{"formula": "adsorbate-free m-ZrO₂(1̄11)", "case": "etch step NF3(g) → 2 F (each on 1 Zr) + F (on 2 Zr) + N (on 1 O), which forms NO, where the NO is held as a cation (NF3 breaking its N-F bond), lateral cell area of 1.33 nm²", "xc": "r2SCAN+rVV10", "Bader charge of the reacting Zr atom at the transition state [e]": 2.65, "Bader charge of the reacting O atom at the transition state [e]": -1.17, "Bader charge of the reacting N atom at the transition state [e]": 0.87, "Bader charge of the reacting F atom at the transition state [e]": -0.48}
{"formula": "β-phase ZrF₄(100)", "case": "ligand transfer F* + AlCl(CH3)2 → Cl* + AlF(CH3)2, which hands Cl to a top Zr atom (originally bonded to 6 F; already with 1 Cl in place of as many F), lateral cell area of 1.54 nm²", "xc": "r2SCAN+rVV10", "Bader charge of the reacting Zr atom at the transition state [e]": 2.76, "Bader charge of the reacting F atom at the transition state [e]": -0.83, "Bader charge of the reacting Al atom at the transition state [e]": 2.40, "Bader charge of the reacting Cl atom at the transition state [e]": -0.64}
{"formula": "a-SiO₂ with 4.1 OH/nm²", "case": "reaction O-H* + O-ZrCl3* → (O)2ZrCl2* + HCl (later ligand exchange; following O-H* + ZrCl4 → O-ZrCl3* + HCl; the grafted Zr is bonded to one O and one OH of the surface), 1.45 nm² slab cell", "xc": "r2SCAN+rVV10", "remark": "one patch of a glass that a learned potential made; the saddle may be that of another motion", "Bader charge of the reacting Zr atom at the transition state [e]": 2.54, "Bader charge of the reacting Cl atom at the transition state [e]": -0.45}
{"formula": "bare Cu(111)", "case": "reaction Zr(NMe2)4 → Zr(NMe2)3* + NMe2* (Zr(NMe2)4 = tetrakis(dimethylamido)zirconium) at a full inhibitor layer of acetic acid (bound by AcOH → C2H3O2* + ½ H2; 6.7 per nm²), 1.48 nm² cell", "xc": "r2SCAN+rVV10", "remark": "an unconfirmed saddle; the inhibitors move aside, over an unknown barrier", "Bader charge of the reacting Zr atom at the transition state [e]": 2.50, "Bader charge of the reacting N atom at the transition state [e]": -1.13}
{"formula": "β-Si₃N₄(0001) with 6.0 × 10¹⁴ NH₂/cm² and 6.0 × 10¹⁴ NH/cm²", "case": "etch step (*N)2(*NH)ZrF + HF(g) → (*N)2ZrF2···*NH2 (HF adding across the Zr-N back bond (to *NH); Zr in place of the reacting Si atom; the site also has a dative bond to *NH), periodic slab with a lateral area of 1.50 nm²", "xc": "r2SCAN+rVV10", "remark": "charges from the smooth valence density", "Bader charge of the reacting Zr atom at the transition state [e]": 2.51, "Bader charge of the reacting N atom at the transition state [e]": -1.80, "Bader charge of the reacting F atom at the transition state [e]": -0.79, "Bader charge of the reacting H atom at the transition state [e]": 0.75}
{"formula": "a-InGaZnO₄ with 6.9 OH/nm²", "case": "reaction O-Zr(NEtMe)3* + H2O → O-Zr(NEtMe)2(OH)* + HNEtMe (co-reactant's ligand exchange; following O-H* + Zr(NEtMe)4 → O-Zr(NEtMe)3* + HNEtMe; the grafted Zr is bonded to one O and one OH of the surface), 1.16 nm² slab cell", "xc": "r2SCAN+rVV10", "remark": "one patch of a glass that a learned potential made", "Bader charge of the reacting Zr atom at the transition state [e]": 2.55, "Bader charge of the reacting N atom at the transition state [e]": -1.22}